{"formula": "W2VReS8", "sg": "Imm2", "xc": "r2SCAN+rVV10", "lattice constant a [Å]": 3.143, "lattice constant b [Å]": 24.83, "lattice constant c [Å]": 5.453}
{"formula": "In₃GaBi₄", "sg": "P4̄3m, cubic", "case": "Ge substituting for Ga, 1 out of 4", "xc": "DFT (r2SCAN)", "lattice constant a [Å]": 6.468, "mean distance from the doped site to its 10 nearest neighbours [Å]": 3.219, "change in volume per atom [%]": 0.473}
{"formula": "chalcopyrite magnesium silicon arsenide", "case": "Co substituting for Si, 1 out of 10", "xc": "DFT (r2SCAN)", "lattice constant a [Å]": 5.916, "lattice constant c [Å]": 10.67, "mean distance from the doped site to its 4 nearest neighbours [Å]": 2.319, "change in volume per atom [%]": -0.190}
{"formula": "CdHg₂S₃", "sg": "C2, monoclinic", "case": "Bi substituting for Hg, 1 out of 8", "xc": "r2SCAN+D3(BJ)", "lattice constant a [Å]": 6.868, "lattice constant b [Å]": 4.098, "lattice constant c [Å]": 9.809, "mean distance from the doped site to its 2 nearest neighbours [Å]": 2.758, "change in volume per atom [%]": -2.075}
{"formula": "Sc6P2S3O", "sg": "P-1", "xc": "DFT (r2SCAN)", "lattice constant a [Å]": 3.629, "lattice constant b [Å]": 7.300, "lattice constant c [Å]": 8.169}
{"formula": "α-plumbic oxide", "sg": "Pbcn, orthorhombic", "case": "Fe substituting for Pb, 1 out of 8", "xc": "DFT (r2SCAN)", "lattice constant a [Å]": 4.961, "lattice constant b [Å]": 5.881, "lattice constant c [Å]": 5.402, "mean distance from the doped site to its 6 nearest neighbours [Å]": 1.896, "change in volume per atom [%]": -4.180}
{"formula": "SrMo₁₇C₁₈", "sg": "R3m, rhombohedral", "xc": "DFT (r2SCAN)", "lattice constant a [Å]": 8.844, "lattice constant c [Å]": 17.03}
{"formula": "Sc5Bi4Te", "sg": "I4/mmm", "xc": "DFT (r2SCAN)", "lattice constant a [Å]": 4.235, "lattice constant c [Å]": 29.95, "density [g/cm³]": 7.346, "mean distance to the nearest neighbour [Å]": 2.986, "mean distance from Bi to its 6 nearest neighbours [Å]": 2.995}
{"formula": "Sc2S", "sg": "P63mc", "xc": "DFT (r2SCAN)", "lattice constant a [Å]": 3.542, "lattice constant c [Å]": 11.43}
{"formula": "alpha-silver gallate", "sg": "R3̄m, rhombohedral", "case": "Cr substituting for Ga, 1 out of 7", "xc": "DFT (r2SCAN)", "lattice constant a [Å]": 2.992, "lattice constant c [Å]": 18.62, "mean distance from the doped site to its 6 nearest neighbours [Å]": 1.999, "change in volume per atom [%]": 0.021}
{"formula": "Ca₅Ag₂Cd", "sg": "Fmmm, orthorhombic", "xc": "DFT (r2SCAN)", "lattice constant a [Å]": 11.44, "lattice constant b [Å]": 11.45, "lattice constant c [Å]": 14.86}
{"formula": "ScAlN₂", "sg": "Pm, monoclinic", "xc": "DFT (r2SCAN)", "lattice constant a [Å]": 5.259, "lattice constant b [Å]": 3.034, "lattice constant c [Å]": 7.407}
{"formula": "Mo₅B₂P", "sg": "Fmmm, orthorhombic", "case": "C substituting for B, 1 out of 8", "xc": "DFT (r2SCAN)", "lattice constant a [Å]": 8.486, "lattice constant b [Å]": 8.432, "lattice constant c [Å]": 11.02, "mean distance from the doped site to its nearest neighbour [Å]": 2.295, "change in volume per atom [%]": -0.363}
{"formula": "Sn₃Si₅", "sg": "Fmm2, orthorhombic", "xc": "DFT (r2SCAN)", "lattice constant a [Å]": 8.224, "lattice constant b [Å]": 8.307, "lattice constant c [Å]": 11.75}
{"formula": "Y₂Pd₃ZnSi₄", "sg": "P4̄m2, tetragonal", "case": "Fe substituting for Pd (5-fold site), 1 out of 12", "xc": "DFT (r2SCAN)", "lattice constant a [Å]": 4.088, "lattice constant c [Å]": 10.11, "mean distance from the doped site to its 5 nearest neighbours [Å]": 2.239, "change in volume per atom [%]": -0.869}
{"formula": "NiZnAs", "sg": "F4̄3m, cubic", "case": "Co substituting for Ni, 1 out of 8", "xc": "DFT (r2SCAN)", "lattice constant a [Å]": 5.607, "mean distance from the doped site to its 8 nearest neighbours [Å]": 2.418, "change in volume per atom [%]": -0.330}